Computed values

cubic PtZn3 (Pm-3m), (110) surface | r2SCAN | surface energy: 1.1 J/m²
monoclinic In2Te3 (Cm) | r2SCAN+rVV10 | density: 6.22 g/cm³ | energy above competing phases: 41 meV/atom | cohesive energy: 2.92 eV/atom [measured: In2Te3 (F-43m): cohesive energy 2.72 eV per atom (heats of formation); In2Te3 (α, F-43m): density 5.79 g/cm³ (300 K)]
monoclinic Mo3C2 (C2/m) | r2SCAN, harmonic | lowest optical phonon at Γ (negative if imaginary) by r2SCAN: 96 cm⁻¹ | highest phonon at Γ without the LO shift by r2SCAN: 718 cm⁻¹ | lowest phonon among the waves that double the cell (negative if imaginary) by r2SCAN: 94 cm⁻¹ | most imaginary phonon (negative, or 0 if there is none) by r2SCAN: 0 cm⁻¹ | top of the phonon spectrum by r2SCAN: 727 cm⁻¹ | mean phonon frequency by r2SCAN: 341 cm⁻¹
orthorhombic CdZn2Sb3 (Pbca) | r2SCAN | energy of formation: -0.1 eV per atom
monoclinic Na2InAlSn4 (Cc), temperature: 900, bands: hse06, carriers: electrons, doping: 19 | r2SCAN's bands fitted to HSE06's (with spin-orbit coupling) | band gap of the bands used, in HSE06 with spin-orbit coupling: 0.62 eV
Zr3GeO (Cmcm) | anisotropic Eliashberg theory in r2SCAN | superconducting temperature by anisotropic Eliashberg theory in r2SCAN, with any correction for spin-orbit coupling: 0.2 K
SnSiAs2 (P3m1), carriers: holes | HSE06 | hole mass in HSE06, in the lightest direction: 0.10 mₑ | hole mass in HSE06, in the heaviest direction: 0.84 mₑ | assured density-of-states mass of the holes in HSE06: 0.40 mₑ | complexity factor of the holes in HSE06: 2.1 | assured complexity factor of the holes in HSE06: 2.1 | least vertical distance from the holes' band to the next, near its edge, in HSE06: 0.32 eV
Hg2TeF5 (Cm) | r2SCAN+rVV10 | energy of formation: -1.8 eV per atom
orthorhombic Ge3O3N2 (Pbam) | r2SCAN | energy of formation: -1.0 eV per atom
tetragonal Ta2Ir2InSb (I-42d) | r2SCAN | bulk modulus: 195 GPa
NiAs-type MgTe (P63/mmc) | r2SCAN | net moment: 0.0 μB per atom
rhombohedral TiTaRe2 (R-3m), (02-21) surface | PBEsol | surface energy: 3.6 J/m²
triclinic CsIn(TeO3)BrCl (P-1), temperature: 300 | HSE06 | lattice thermal conductivity in its best direction at 300 K by the Boltzmann equation in HSE06: 0.70 W/(m K) | mean lattice thermal conductivity with one isotope of each element at 300 K by the Boltzmann equation in HSE06: 0.48 W/(m K) | share of the heat-carrying phonons' scattering that is by four-phonon collisions at 300 K by the Boltzmann equation in HSE06: 16.1 % | free path beyond which half of the heat is carried at 300 K by the Boltzmann equation in HSE06: 8.3 nm | lattice thermal conductivity along a at 300 K by the Boltzmann equation in HSE06: 0.42 W/(m K) | lattice thermal conductivity along b at 300 K by the Boltzmann equation in HSE06: 0.68 W/(m K)
orthorhombic YCrGeO5 (Pbam) | r2SCAN+U | density: 5.52 g/cm³ | energy above competing phases: -8 meV/atom
orthorhombic TiTa5W5B2 (Amm2), (106) surface | r2SCAN | surface energy: 3.6 J/m²
trigonal ZrMoTe2S2 (P-3m1), temperature: 300, bands: hse06, doping: 20 | Boltzmann transport at a constant relaxation time (r2SCAN's bands fitted to HSE06's, with spin-orbit coupling) | Seebeck coefficient with 10²⁰ electrons per cm³ at 300 K from the bands alone: -109 μV/K | conductivity mass with 10²⁰ electrons per cm³ at 300 K: 0.70 mₑ | complexity factor with 10²⁰ electrons per cm³ at 300 K: 3.0 | peak power factor with electrons at 300 K for 10 fs: 8.7 μW/(cm K²) | peak power factor with electrons at 300 K for 10 fs along the best axis: 13.0 μW/(cm K²) | ratio of the best axis's peak power factor with electrons at 300 K to the worst axis's at that doping: 1000